Simulation summary

With HSE03, we obtain for the (110) face of cobalt nickel silicide (CoNiSi) (Pnma) (slab thickness = 5.9 Å) a WF of 4.61 eV.